Simulation summary

crystal & space group & theory & bulk modulus [GPa] \\
\hline
alpha-Ta$_5$Si$_3$ & I4/mcm, #140 & r²SCAN & 225 \\
BaTl$_8$ & I4/mmm, #139 & r²SCAN+rVV10 & 36 \\